Calculated properties

Task: estimate the ωB97M-V//ωB97X-D3(BJ) result for the gas-phase ligand exchange HfHF3 + BH3 → HfH2F2 + BH2F (remark: not checked against measurements).
Answer: enthalpy of reaction at 298 K 79.3 kJ/mol, Gibbs free energy of the products relative to the reactants at 100 °C and 1 bar 73.6 kJ/mol, Gibbs free energy of the products relative to the reactants at 200 °C and 1 bar 72.1 kJ/mol, Gibbs free energy of the products relative to the reactants at 300 °C and 1 bar 70.7 kJ/mol and Gibbs free energy of the products relative to the reactants at 400 °C and 1 bar 69.4 kJ/mol

Q: What does CCSD(T)//PBE0-D3(BJ) give for the gas-phase reaction IrBr3 + NH3 → IrBr2(NH2) + HBr (remark: not checked against measurements; a ground state's spin is unsure; the program warned about an electronic state)?
A: The reaction enthalpy at 298 K is 7.5 kJ/mol.

Task: estimate the DFT (r2SCAN) result for a Mn–N defect pair (Mn_Ga–N_i) in wurtzite gallium nitride (charge -1, Cs symmetry, local vibrational mode: the 2nd highest of 3) (remark: may lie within the host's longitudinal optical band).
Answer: mode kinetic energy fraction on N at 1.43 Å from the defect's N 0.37, fraction of the mode's kinetic energy localized on the defect's N atom 0.36, kinetic energy distribution (KED) fraction for one nitrogen atom in the vicinity of the defect 0.07 and angle of the mode eigenvector to the crystallographic c axis at the defect's nitrogen atom 72 °

Q: What does HSE06 on r²SCAN+rVV10 geometries give for a slab model of the tetragonal HfO2 (001) surface (P42/nmc, free-standing, 6 cation layers) (indexed on a 3.6 × 3.6 × 5.2 Å cell, with 1 NH3 taken up on each face per 25 Å² cell) (remark: not checked against measurements; the lowest empty level may be a vacuum state; the film left that phase as it relaxed, and what it became depends on the search; sensitive to the arrangement of H; the k-mesh can miss a band edge)?
A: The E_vac − E_CBM averaged over both faces is 0.63 eV.

Task: estimate the DFT (r2SCAN) result for wurtzite ZnO with zirconium substituted on 4.17% of cation sites and a compensating cation-vacancy concentration of 4.17% of cation sites (stress-free, one quasi-random Zn44Zr2O48 cell, single domain) (remark: not checked against measurements).
Answer: piezoelectric coefficient e33 1.05 C m⁻², piezoelectric coefficient e31 -0.59 C m⁻², piezoelectric coefficient e15 -0.46 C m⁻² and clamped-film piezoelectric coefficient e31,f -1.23 C m⁻²

Q: What does r²SCAN ΔSCF on r²SCAN+rVV10 geometries give for a C atom (bonded to 3 H and C) of intact adsorbed acetic acid on bare Ta(110) (coverage 0.81 per nm²) (remark: at best metastable, as a reacted form is lower)?
A: The C 1s binding energy (referenced to the Fermi level, calibrated to one measured line) is 285.46 eV.

Task: estimate the r²SCAN with semicore states result for an O atom (bonded to 4 In at 2.08 to 2.22 Å) in amorphous In-Ga-Zn-O (In:Ga:Zn = 10:1:1) (defect-free, quenched sample 5) (remark: such values missed their lab check; a learned potential made the glass).
Answer: nuclear quadrupole coupling constant C_Q of ¹⁷O -1.73 MHz

Task: estimate the DD-r²SCAN result for a vacancy of O in ZrSiO4 (space group I41/amd) (net spin 1 μB at charge +1 and 0 μB at charge 0) (remark: one charge is never the lowest (negative U); such values missed their lab check).
Answer: relaxation energy in charge state +1, from the equilibrium geometry of charge state 0 1.44 eV, Huang–Rhys factor in charge state +1, starting from the geometry of charge state 0 34, ħΩ (charge +1, +1/0 configuration coordinate) 37 meV, relaxation energy in charge state 0, from the equilibrium geometry of charge state +1 1.41 eV, Huang–Rhys factor in charge state 0, starting from the geometry of charge state +1 31 and ħΩ (charge 0, +1/0 configuration coordinate) 39 meV

Task: estimate the LAK with a full core hole on r²SCAN geometries result for an O atom (neighbours Zn at 1.90 Å (which has 4 O), In at 2.10 Å (5 O), In at 2.12 Å (6 O)) in amorphous In-Zn oxide (In:Zn = 1:3) (defect-free, quenched sample 5, 1 eV broadening, energy scale calibrated to ZnO's measured peak) (remark: not checked against measurements; a learned potential made the glass).
Answer: O K-edge σ_abs at peak 1 of 3 0.86 Mb, X-ray absorption cross-section σ at the 2nd of 3 O K-edge peaks 0.81 Mb and absolute height of the 3rd of 3 oxygen K-edge absorption peaks 0.51 Mb

Q: What does harmonic transition-state theory on optB88-vdW//rev-vdW-DF2 give for the reaction Ir(cod)(Cp)* → Ir(cod)* + (Cp)* on Ir(211) (cod: 1,5-cyclooctadiene) (remark: the same calculation in rev-vdW-DF2 missed its lab check on barriers; the path may rise further; only an estimate, as no saddle converged)?
A: The log10 kb (s⁻¹ per site, unit coverages) at 300 °C is -15.6.

Q: What does ωB97X-D3(BJ) give for the addition channel of the gas-phase CrO2Cl2 + HI reaction leading to CrO(OH)Cl2I (remark: hybrids probably favor this open-shell state too much)?
A: The distance in the product between the formerly bonded H and I atoms is 4.61 Å, the Mayer bond order of the broken H-I bond in the product is 0.00, the product Cr-I bond length (bond formed by the reaction) is 2.61 Å, the MBO(Cr–I) for the new bond in the product is 0.76, the product H-O bond length (bond formed by the reaction) is 0.97 Å and the MBO(H–O) for the new bond in the product is 0.92.

Task: estimate the HSE06 ΔSCF on r²SCAN+rVV10 geometries result for a C atom (in C4H9O2Sb; bonded to 2 H, O and C) of the adsorbed product of the step O-Sb(OEt)2* + H → O-Sb(OEt)(OCHMe)* + H2 (earlier: Sb(OEt)3 binds at O-H and loses OEt as EtOH) on α-cristobalite SiO2(101) with 4.9 single silanols per nm² (coverage 0.61 per nm²) (remark: its lab check passed, but had no case like this; the product may have lower forms; less sure, as electrons probably drifted into a level that the hole pulls down).
Answer: C 1s core ionization energy (relative to the vacuum level of the surface with no adsorbate, calibrated using one experimental peak) 292.02 eV